DFT results

| Crystal | Symmetry | Method | Result |
|---|---|---|---|
| NiAlSb | F-43m | DFT (r2SCAN) | formation energy from the elements -0.36 eV atom⁻¹ |
| Mg$_3$B$_2$Te$_6$ | R-3c, No. 167 | DFT (r2SCAN) | V/N 35.0 Å^3/atom |
| Cs2Ag4CdFe6F26 | Cm | DFT (r2SCAN) | calculated band gap E$_g$ 0.60 eV |
| YPSe$_3$ | P2$_1$/c, No. 14 | r²SCAN+rVV10 | theoretical density 4.81 g/cm^3; E$_{hull}$ (compound itself excluded from the hull) 61 meV per atom; cohesive energy E$_c$ 4.29 eV atom⁻¹ |
| RhC$_2$O$_5$ | Pca2$_1$, No. 29 | r²SCAN+rVV10 | magnetic moment 0.00 μB/atom |
| NiB8 | Pm | DFT (r2SCAN) | site magnetic moment (max.) 0.53 μ_B; net magnetization 0.00 T; absolute DOS spin polarization at E$_F$ 0.00 %; energy gain of the FM state over the most stable alternative spin configuration -8 meV per magnetic atom |
| CsFeO$_2$ | Fd-3m, No. 227 | r²SCAN+U | calculated min. direct gap 3.97 eV |
| Dy$_2$PdGeO$_6$ | P-1, No. 2 | DFT (r2SCAN) | V/N 11.8 Å^3/atom |